{"formula": "otherwise H-passivated Si(110) surface", "case": "reaction SiH3* → SiH* + H2(g) (elimination from an adsorbed fragment; the group's H leaves with one of its own H atoms) at two bonded surface atoms (Ge-SiH3 and Ge-H), surface supercell of 1.25 nm²", "xc": "transition-state theory on HSE06-D3(BJ)//r2SCAN+rVV10", "remark": "not checked against measurements", "log10(k/s⁻¹) at 400 °C": -2.1, "log10(k/s⁻¹) at 600 °C": 1.5, "log10(k/s⁻¹) at 800 °C": 3.7, "log10(k/s⁻¹) at 1000 °C": 5.3}
{"formula": "otherwise H-covered Si(111)", "case": "reaction SiCl4(g) → SiCl3* + Cl* (dissociative adsorption) at two neighbouring top atoms (bare Si and bare Si), 1.15 nm² cell", "xc": "transition-state theory on r2SCAN+rVV10", "remark": "this method missed its lab check on barriers", "common logarithm of the rate constant in s⁻¹ for the adsorbed reactant to cross the barrier at 800 °C": 9.8, "common logarithm of the rate constant in s⁻¹ for the adsorbed reactant to cross the barrier at 1000 °C": 10.2}
{"formula": "OH-terminated amorphous SiO2 (4.1 OH/nm²)", "case": "reaction O-SiHMe2* + H2O → O-SiMe2(OH)* + H2 (co-reactant's ligand exchange; following O-H* + SiH2Me2 → O-SiHMe2* + H2; the grafted Si is bonded to one O of the surface), surface supercell of 1.45 nm²", "xc": "transition-state theory on r2SCAN+rVV10", "remark": "this method missed its lab check on barriers; one patch of a glass that a learned potential made", "common logarithm of the rate constant in s⁻¹ for the adsorbed reactant to cross the barrier at 300 °C": 0.8, "common logarithm of the rate constant in s⁻¹ for the adsorbed reactant to cross the barrier at 400 °C": 2.2}